First-principles data

amorphous Al2O3 with 7.2 F per nm², band of the Al-F stretch of F bonded to Al (the lower in wavenumber of 2 such; 2 modes per cell), 1.1 nm² cell
functional: r2SCAN+rVV10
remark: not checked against measurements; one small patch, and a learned potential made the glass
IR intensity per cell with the field normal to the surface: 43 km/mol

otherwise hydrogen-terminated Si(110) surface, band of the Si-Si stretch of SiH2 bonded to two Si (mixed with the Si-Si stretch of SiH3 bonded to Si; motion of the slab's own bonds; one mode per cell) at the reacting site after the step Si2H6(g) → Si2H5* + H* (at two bonded surface atoms (bare Si and bare Si)), lateral cell size 1.3 nm²
functional: rev-vdW-DF2
remark: not checked against measurements; the product may have lower forms
IR intensity per cell with the field normal to the surface: 0.2 km/mol

SiO2 (amorphous, surface OH: 4.1 nm⁻²), band of the bend of CH bonded to two C (the 6th highest in wavenumber of 6 such; one mode per cell) at the reacting site after the step O-H* + SiPh(OMe)3 → O-SiPh(OMe)2* + MeOH, lateral cell size 1.5 nm²
functional: rev-vdW-DF2
remark: not checked against measurements; one small patch, and a learned potential made the glass; the product may have lower forms
IR intensity per cell with the field normal to the surface: 0.9 km/mol

β-Si3N4(0001) surface terminated with 6.0 NH2 and 6.0 NH per nm², band of the symmetric N-H stretch of NH2 bonded to Si (one mode per cell) at the reacting site before the step N-HfCl3* + NH3 → N-HfCl2(NH2)* + HCl (earlier: HfCl4 binds at N-H and loses Cl as HCl), lateral cell size 1.5 nm²
functional: r2SCAN+rVV10
remark: not checked against measurements
IR intensity per cell with the field normal to the surface: 3.1 km/mol